crystal; symmetry; case; theory; remark; result
AlIn2N2P; Imm2, #44; -; HISS; -; cell volume per atom 16.2 A^3/atom
TaPd6Te; P4/mmm; neutral C interstitial, 32-atom cell, from the pure elements; r2SCAN+SOC; doubtful: it includes the strain energy of another functional's geometry; formation enthalpy 2.53 eV
Al4Mo3Nb; I4mm, #107; -; r²SCAN; -; "polycrystalline transverse sound velocity 3.567 km s⁻¹; Debye temperature ΘD from the average sound velocity 473.0 K"
CuHfSi4Zr; -; film with its surfaces parallel to the (001) planes, about 7 Å thick (on the ordered crystal's own axes); HSE; -; density of states N(E) averaged over approximately EF ± 0.2 eV 0.300 states/eV per atom
AgAsCu2S4; Pmn21, #31; -; HSE; -; theoretical energy gap 1.64 eV
CuNi2W; P4/mmm, #123; (110) slab, 3.8 Å film; MS0; -; density of states N(E) averaged over approximately EF ± 0.2 eV 1.034 states/eV per atom
CuIrMg4; P4/mmm, #123; neutral carbon at an interstitial site, 24-atom cell, from the pure elements; r2SCAN+SOC; -; formation enthalpy 1.53 eV
oP10-B4Fe; -; phosphorus replacing boron (6-fold site), 12.5% P; DFT-LDA; -; "density of states N(E) averaged over approximately EF ± 0.4 eV 0.398 states/eV per atom; spin polarization near EF -0.28 %; total magnetic moment per cell 0.407 μB; largest atomic spin magnetic moment 0.463 μB"
Rh3Ru; I4/mmm, #139; -; GGA-PBEsol; without LO-TO splitting; maximum zone-center phonon frequency (no LO-TO splitting) 223 1/cm
LiNb3O8; Cm, #8; lead replacing lithium, 1 in 4; DFT-LDA; doubtful: the moment doesn't fit the electron count, so bands are partly filled on this k-mesh; "total magnetic moment per cell 0.631 μB; largest atomic spin magnetic moment 0.155 μB"
Co2FeTi3; P4/mmm, #123; -; r²SCAN; doubtful; theoretical energy gap 0.00 eV
Cd6CuInO8; P-42m, #111; zinc replacing cadmium (site 3 of 3), 1 in 12; GGA-PBEsol; -; "density of states N(E) averaged over approximately EF ± 0.4 eV 0.232 states/eV per atom; spin polarization near EF -39.31 %; total magnetic moment per cell 0.863 μB; largest atomic spin magnetic moment 0.305 μB"
Cu2O10P2U; C2/m, #12; neutral oxygen-site vacancy (site 1 of 4), 30-atom cell; HISS; doubtful; theoretical widest DOS gap near the Fermi level EF 1.811 eV
NbNi2Si2; I4/mmm; -; DFT-LDA; -; density of states N(E) averaged over approximately EF ± 0.4 eV 0.579 states/eV per atom
LiMgPdSn; F-43m; In substituting for Mg, 12.5% In; r²SCAN; -; "a-axis length 6.474 angstrom; avg. dopant–NN distance (8 neighbors) 2.802 angstrom; lattice volume change on a per-atom basis 0.794 %"
AsRhSr; P63/mmc, #194; (11-20) slab, 8.3 Å film; DFT-LDA; doubtful: it includes the strain energy of another functional's geometry; surface energy 1.11 J m-2